PBE gives the (10-11) surface of B6As [R-3m] (9.7 Å film) an electron affinity of 5.2 eV.
r2SCAN+D4 gives the Al2PAs(11-20) surface [R3m] (9.9 Å thick layer) an electron affinity of 4.6 eV.